Computed values

- substitutional defect Bi_W in an unsupported 2H-WSe2 sheet one monolayer thick: hybrid DFT (HSE06) (remark: a lower bound, as the guest's own compounds aren't counted; not checked against measurements) W-rich formation energy for charge state q = 0, with bismuth supplied from solid Bi 5.46 eV, Se-rich formation energy for charge state q = 0, with bismuth supplied from solid Bi 3.52 eV